crystal & symmetry & system & functional & average nearest-neighbour interatomic distance [angstrom] & separation of the film's two opposite outermost atomic planes [angstrom] & min. internuclear distance [angstrom] \\
\hline
Mn2NiAl3 & P4/mmm & (110) surface, 7.8 Å film & r²SCAN & 2.527 & 6.069 & 2.380 \\